First-principles data

According to r2SCAN meta-GGA, the (011) surface plane of La₇GdO₁₂ (space group I2₁2₁2₁) (Gd termination above 3 O, from the bulk band edges) has a conduction band minimum below the vacuum level of 0.7 eV.
At the HSE06 hybrid DFT level, the (100) surface plane of LaSi₃N₅ (space group P2₁2₁2₁) (La (out of La₂Si₆) termination above N (out of 3 N), N, 2 N (out of 3 N), N, LaSi₆ (out of La₂Si₆) and N, from the bulk band edges) shows a conduction band minimum below the vacuum level of 0.2 eV.
According to HSE06 hybrid DFT, the (001) surface plane of CaCuCrS₃ (space group P2₁/m) (S termination above S and Cr, from the bulk band edges) has a conduction band minimum below the vacuum level of 4.1 eV.
According to HSE06 hybrid DFT, the (101̄1) surface plane of Cu₃VTeS₃ (space group R3m) (a half-occupied layer of Cu termination above Te, from the bulk band edges) has a conduction band minimum below the vacuum level of 3.0 eV.
At the HSE06 hybrid DFT level, the (2̄21) surface plane of Mg₄TiN₄ (space group P1̄) (MgN (out of Mg₄TiN₄) termination above Mg₃TiN₃ (out of Mg₄TiN₄) and Mg₄TiN₄, from the bulk band edges) shows a conduction band minimum below the vacuum level of 2.3 eV.
At the r2SCAN+U level, the (112̄0) surface plane of Ca₄NiO₆ (space group R3̄c) (2 Ca termination above 2 O, from the bulk band edges) shows a conduction band minimum below the vacuum level of 2.6 eV.
At the r2SCAN meta-GGA level, the (001) surface of BaMg2(BO3)2 (space group P-1) (ending in half a plane of Ba over O, from the bulk band edges) shows a conduction band minimum below the vacuum level of -0.2 eV.
According to HSE06 hybrid DFT, the (301̄) surface plane of ZnBeSe₂ (space group Cm) (Se termination above Zn₂Be₂Se₃, from the bulk band edges) has a conduction band minimum below the vacuum level of 2.8 eV.